Simulation summary

Formula, Symmetry, Case, Functional, Remark, Surface formation energy [J/m²], experiment
NaCuSe(1 0 0) slab, "P4/nmm, No. 129", film thickness 4.0 Å, PBE+D4, doubtful: it includes the strain energy of another functional's geometry, 0.6, -
Si5CGe4(1 0 0) slab, "Imm2, No. 44", film thickness 5.6 Å, PET-OMat-S (machine-learned potential), -, 1.0, -
rocksalt barium monosulfide(0 0 1) slab, "Fm-3m, No. 225", film thickness 9.6 Å, DFT (r2SCAN), -, 0.4, -
NaBiSeTe(11-20) slab, "R3m, No. 160", film thickness 6.5 Å, DFT (PBE), -, 0.5, -
LaFeSi(1 0 0) slab, "P4/nmm, No. 129", film thickness 16.2 Å, DFT (PBE), doubtful: it includes the strain energy of another functional's geometry, 1.5, -
Cd3S2Se, Imm2, "(100) surface, 8.4 Å film", SCAN, doubtful: it includes the strain energy of another functional's geometry, 0.4, -
MgZn2S2Se(11-20) slab, "P3m1, No. 156", film thickness 4.0 Å, PET-OMAD-S (machine-learned potential), -, 0.3, -
NbWGe2Si2(1 0 0) slab, "C2/m, No. 12", film thickness 16.3 Å, DFT (PBEsol), -, 2.0, -
w-BN, P63mc, "(10-10) surface, 6.6 Å film", MS2, doubtful: it includes the strain energy of another functional's geometry, -0.1, -
wurtzite aluminium antimonide(10-10) slab, -, film thickness 3.8 Å, PET-OMAD-S (machine-learned potential), -, 0.5, -
scheelite-type rubidium pertechnetate(0 0 1) slab, -, film thickness 9.8 Å, DFT-LDA, doubtful: it includes the strain energy of another functional's geometry, 0.2, -
half-Heusler TiPtGe(1 1 0) slab, "F-43m, No. 216", film thickness 10.5 Å, DFT (r2SCAN), -, 2.1, -
AlN, F-43m, "(110) surface, 9.3 Å film", PET-MAD-S 1.6 (machine-learned potential), -, 2.5, -
Zn2Ti3O8(0001) slab, "R-3m, No. 166", film thickness 9.4 Å, SevenNet-0 (machine-learned potential), -, 0.3, -
TiAg(1 0 0) slab, "P4/nmm, No. 129", film thickness 7.1 Å, optB86b-vdW, doubtful: it includes the strain energy of another functional's geometry, 1.9, -
dhcp aluminium(0001) slab, -, film thickness 16.5 Å, DFT-LDA, -, 1.0, Al (Fm-3m): mean surface energy = 1.08 J/m² (polycrystal)